r2SCAN on r2SCAN+rVV10 geometries predicts that an N atom (in F2HN, which has no bond to the surface; bonded to H and 2 F; donating an H bond to F) of reacted NF3 (split into F2HN (with H from the slab, with no bond to the surface) and F (on Si)) on Si(110):H with a single H on every topmost Si atom (at a coverage of 0.80/nm²) (remark: other products may be lower; less sure, as electrons probably drifted into a level that the hole pulls down; a charge-transfer final state, so the main line may lie higher) has a final-state partial charge on N from Bader analysis, including the charge of the core hole of -0.01 e and a number of electrons gained by the adsorbate on core-hole formation from Bader analysis, which overestimates the charge transfer of 0.49.
r2SCAN predicts that the complex formed by a missing N atom and a Be-on-Al substitution (V_N–Be_Al) in AlN (charge 0, atom: N with 1 Be at 1.71 Å and 3 Al at 1.88 Å, 1.7 Å from the defect) (remark: the vacancy's electrons may be shared out unevenly) has a QTAIM atomic charge of N in the ground state of -2.42 e and a Bader charge difference Δq of N (defective minus pristine crystal) of -0.02 e.